DFT results

orthorhombic LaYMg [Cmcm]; r2SCAN; ε_2^inter(3 eV) 8.4; ε_2^inter(5 eV) 3.6
orthorhombic Mg6CuAu5 [Cmmm]; r2SCAN; Re(ε) at 633 nm -30; ε_2 at 633 nm 15
monoclinic CsTlPbS2 [C2/m]; r2SCAN+rVV10; electron DOS mass m_de 0.73 m₀; N_c at 300 K 1.6e+19 cm^-3; E_CB2 − E_CB1 0.14 eV; hole effective mass 1.4 m₀; density of states effective mass of holes 5.1 m₀; N_v at 300 K 2.9e+20 cm^-3
Ga8Ge [Fmmm]; r2SCAN (remark: elastically unstable); stiffness coefficient c11 82.7 GPa; stiffness coefficient c12 62.9 GPa; stiffness coefficient c13 35.5 GPa; stiffness coefficient c22 92.7 GPa; stiffness coefficient c23 33.9 GPa; stiffness coefficient c33 109 GPa
orthorhombic PuHfO3 [Pnma]; r2SCAN shifted to the HSE06 gap; static refractive index n(0) 2.89; high-frequency relative permittivity 8.34; refractive index at 589 nm 2.87; long-wavelength birefringence 0.091; Δn at 589 nm 0.235; direct absorption onset at α = 1 μm⁻¹ 1.34 eV
monoclinic FePd8Au2 [C2/m]; r2SCAN; magnetisation μ_0M 0.40 T; spin polarization at the Fermi level -65 %
orthorhombic MnCrO4 [Cmcm]; r2SCAN+SOC; magnetization due to electron spin 0.77 T [expt.: Mn0.5Cr0.5O2 (alloy, orthorhombically distorted rutile, CaCl2 type, Pnnm): saturation moment per atom 0.107 μB]
monoclinic Mg8Rh2Pt [C2/m]; r2SCAN; E_form -0.43 eV/atom
Ba6Rh2Au [C2/m]; r2SCAN; D(E_F) with spin-orbit interaction 0.74 per eV per atom
NiAs-type PtBi; r2SCAN; stiffness coefficient c11 152 GPa; stiffness coefficient c12 105 GPa; stiffness coefficient c13 86.8 GPa; stiffness coefficient c33 215 GPa; stiffness coefficient c44 31.9 GPa
orthorhombic CaY2Te4 [Cmcm]; r2SCAN+rVV10 shifted to the HSE06 gap; refractive index along the a axis at 589 nm 3.29; n (E ∥ b, λ = 589 nm) 3.17; index of refraction along c at a wavelength of 589 nm 3.15
tetragonal MnPdAuZn [I-4m2]; r2SCAN; lightness in the CIE L*a*b* color space 78; CIE 1976 a* coordinate 4; b* (CIELAB color) 6; CIELAB chroma C* 7
Sr2RuIrSi2 [P-4m2]; r2SCAN; Drude plasma frequency 2.97 eV; square root of the mean-square Fermi velocity 4.56 ×10⁵ m/s; interconnect figure of merit ρλ 26.8 ×10⁻¹⁶ Ω m²; minimum plasma frequency 2.83 eV; largest principal value of ω_p 3.24 eV; ρλ product along the best axis 23.7 ×10⁻¹⁶ Ω m²
orthorhombic V3Rh [Immm]; r2SCAN; dip position in the reflection spectrum 460 nm; minimum reflectance of the dip 56 %
hexagonal ZrPtP [P-6m2]; r2SCAN; D(E_F) with spin-orbit interaction 0.57 per eV per atom; binding energy per atom relative to free atoms (SOC included) 5.92 eV/atom
HfZr2Fe4As4 [Pm]; r2SCAN; E_form -0.62 eV/atom
monoclinic ZnInGa2 [P2_1/m]; r2SCAN; width of the photon-energy range with hyperbolic dispersion 0.00 eV; average interband ε₂ between 800 and 2500 nm 84
tetragonal Sm10S19 [P4_2/n]; r2SCAN; electron DOS mass m_de 0.41 m₀; N_c at 300 K 6.6e+18 cm^-3; E_CB2 − E_CB1 0.26 eV; hole effective mass 1.9 m₀; density of states effective mass of holes 4.3 m₀; N_v at 300 K 2.2e+20 cm^-3
monoclinic C4H14MgN2O10P2 [P2_1]; r2SCAN+rVV10; 2p-projected electron count per N site in the occupied bands 3.9; normalized first moment of the occupied N 2p projected density of states about the VBM -6.99 eV; 1s-projected electron count per H site in the occupied bands 0.6; normalized first moment of the occupied H 1s projected density of states about the VBM -5.72 eV; 2p-projected electron count per C site in the occupied bands 2.4; normalized first moment of the occupied C 2p projected density of states about the VBM -5.30 eV
hexagonal BaCuAg [P-6m2]; r2SCAN; DOS at the Fermi level 0.38 per eV per atom
hexagonal Nb3Se3S [P6_3/m]; r2SCAN (remark: metallic, and in good metals electrons carry most of the heat); K/G 1.68; P-wave velocity V_P 4.97 km s⁻¹; transverse elastic wave velocity v_t 2.87 km s⁻¹; Debye velocity 3.18 km s⁻¹; T_D 344 K; minimum lattice thermal conductivity 0.78 W m-1 K-1
orthorhombic Na2TlBO3 [Pmmn]; r2SCAN; electron m* (∥ b) 0.31 m₀; electron mass parallel to the a-axis 0.93 m₀; effective electron mass in the c direction 4.8 m₀
trigonal Cs3Nb5O14 [P31m]; r2SCAN; energy offset between the first and second valence bands 0.02 eV
tetragonal CuMg6ZnO8 [P4/mmm]; r2SCAN; calculated band gap of the insulating spin channel 2.62 eV